When the protolysis WOF4 + (CH3)2NNH2 → WO(CH3N(CH3)NH)F3 + HF (gas phase) is calculated with ωB97M-V//ωB97X-D3(BJ), the Eckart transmission coefficient for the highest-energy transition state at 100 °C is 1, the Eckart transmission coefficient for the highest-energy transition state at 200 °C is 1, the Eckart transmission coefficient for the highest-energy transition state at 300 °C is 1 and the Eckart transmission coefficient for the highest-energy transition state at 400 °C is 1.

When the fluorine-hydrogen pair (F_O–H_i) in ZrSiO4 (I41/amd) (defect charge 0, C1 point symmetry) is calculated with RPBE at r2SCAN's lattice, the hydrogen–silicon bond distance in the defect center is 1.467 Å and the fluorine–hydrogen bond distance in the defect center is 2.050 Å.

When a surface In atom (bonded to 5 O, and to I of the adsorbate; 1.0 Å below the adsorbate-free surface's top heavy atom) beside reacted SiH2I2 (split into H2ISi (on O) and I (on In)) on clean (111) facet of bixbyite-structured In2O3 (adsorbed at a surface density of 0.56 × 10¹⁴ per cm²) is calculated with PBEsol ΔSCF on r2SCAN+rVV10 geometries (remark: its lab check passed, but had no case like this; other products may be lower), the In 3d5/2 CLS relative to the substrate component is 0.17 eV.

We ran r2SCAN on HSE06 geometries on the indium-yttrium pair (In_Hf–Y_Hf) in baddeleyite-type HfO2 (charge -1, spin 1/2, about C1 symmetry, nucleus: O with 2 Hf at 2.10 to 2.13 Å and 1 In at 2.50 Å, with the most spin) (remark: this charge is never the stable one; in a test radical the isotropic part was over 25% off the all-electron value) and found that its ¹⁷O Fermi contact term is -86.3 MHz and its anisotropic ¹⁷O hyperfine coupling constant b (A∥ = a + 2b) is -109 MHz.

When the band of the free O-H stretch of hydrogen-bonded OH2 bonded to La (one mode per cell) at the reacting site after the step La-O-H* + Hf(NMe2)4 → La-O-Hf(NMe2)3* + HNMe2 (earlier: LaCp3 binds at O-H and loses Cp as CpH, then H2O replaces the grafted group's Cp with OH, releasing CpH (twice)) on α-cristobalite SiO2(101) with a single-silanol density of 4.9 nm⁻² (cell area 1.6 nm²) is calculated with PBEsol (remark: not checked against measurements; another conformer than in r2SCAN+rVV10; other bonds also changed, which the equation doesn't show; the product may have lower forms), the out-of-plane IR intensity per cell is 19 km/mol.

We ran r2SCAN on BeSe (F-43m) (in shear on (111) along [-1-12], other stresses relaxed) (remark: not checked against measurements) and found that its engineering shear strain γm corresponding to the stress maximum is 29.8 %.

We ran RPBE on r2SCAN geometries on antimony impurity atoms dissolved in WN (Pm-3m) (Δμi ≤ 0 and vacancy E_f ≥ 0 as the only bounds on the rich limits, no limits from other compounds) (remark: not checked against measurements) and found that its equilibrium interstitial diffusion activation energy Q in the W-rich limit, measured from its lowest-energy site is 5.10 eV and its equilibrium interstitial diffusion activation energy Q in the N-rich limit, measured from its lowest-energy site is 5.58 eV.

We ran RPBE on diffusion of the interstitial N along the coincidence interface of Al3Sc(111) with O-terminated α-quartz SiO2(0001) (domain-matched at 3:4 surface unit cells, 30° twist, SiO2 carrying strains of 1.7% and 1.7%) (remark: the same calculation in r2SCAN missed its lab check; an idealized interface; a lower structure may exist) and found that its migration activation energy Ea,m parallel to [10-1] is 1.58 eV, its migration activation energy Ea,m parallel to [-12-1] is 1.58 eV, its minimum migration barrier over directions, relative to the bulk value is 0.67 eV and its migration barrier in the easiest direction minus the bulk's, plus the segregation energy is -1.02 eV.